When Cd₆SSeTe₄ (space group P3) (under uniaxial strain of -1.2% in the [11̄00] direction) is calculated with r²SCAN, the CBM effective mass is 0.10 m0. We ran GGA-PBE on Sn$_2$ZnCd$_3$SSe$_5$ (space group P3m1, #156) and found that its V/N is 30 Å^3/atom. When AlInGa₂S₆ (space group R3, no. 146) (under biaxial strain of +2.4% in the (0001) plane, other dimensions fixed) is calculated with GGA-PBEsol (remark: doubtful), the strain energy is 14.43 meV atom⁻¹. We ran GGA-PBEsol on KLuS2 (space group R-3m) (at 0.5 GPa) and found that its direction-averaged hole mass m$_h$ (harmonic mean) is 0.463 m0.